Simulation summary

DFT (PBEsol) run on Cu4TiS4 (I-42m) finished: lattice constant a = 5.356 Å, lattice constant c = 10.47 Å, density = 4.757 g/cm³, mean distance to the nearest neighbour = 2.285 Å, shortest distance from S to its first shell of neighbours = 2.278 Å, longest distance from S to its first shell of neighbours = 2.318 Å
DFT (PBE) run on SnGeBi4Te8 (C2/m), -2.25% biaxial strain in the (001) plane finished: lattice constant a = 26.68 Å, lattice constant b = 4.310 Å, lattice constant c = 7.882 Å, density = 7.559 g/cm³, mean distance to the nearest neighbour = 3.043 Å, shortest distance from Te to its first shell of neighbours = 2.994 Å
DFT (PBEsol) run on Sr2BiTaO6 (Amm2, #38) finished: lattice constant a = 8.173 Å, lattice constant b = 6.168 Å, lattice constant c = 6.522 Å, density = 6.679 g/cm³, mean distance to the nearest neighbour = 2.085 Å, shortest distance from Bi to its first shell of neighbours = 2.207 Å
DFT (PBEsol) run on CuPb4P3 (P-6m2), at 1 GPa finished: lattice constant a = 4.833 Å, lattice constant c = 9.779 Å, density = 8.271 g/cm³, mean distance to the nearest neighbour = 2.666 Å, mean distance from the Pb site to its first shell of neighbours = 3.045 Å
PBE+D3(BJ) run on WS3 (P4/ncc, #130) finished: lattice constant a = 5.818 Å, lattice constant c = 11.07 Å, density = 4.965 g/cm³, mean distance to the nearest neighbour = 2.198 Å, shortest distance from W to another atom = 2.119 Å
DFT (PBE) run on Sn3GeSi2N8 (Pm) finished: lattice constant a = 8.366 Å, lattice constant b = 3.204 Å, lattice constant c = 8.430 Å, density = 5.042 g/cm³, mean distance to the nearest neighbour = 1.847 Å, β of the conventional cell = 119.5 °
DFT (PBE) run on TiBiFe2O6 (R3, #146) finished: lattice constant a = 5.335 Å, lattice constant c = 14.36 Å, density = 6.538 g/cm³, mean distance to the nearest neighbour = 1.999 Å, shortest distance from Fe to its first shell of neighbours = 1.971 Å, longest distance from Fe to its first shell of neighbours = 2.223 Å
DFT (PBEsol) run on WMoSi4 (P2, #3), +1.5% [100] uniaxial strain finished: lattice constant a = 4.643 Å, lattice constant b = 6.562 Å, lattice constant c = 7.920 Å, density = 8.095 g/cm³, mean distance to the nearest neighbour = 2.553 Å, shortest distance from Si to its first shell of neighbours = 2.546 Å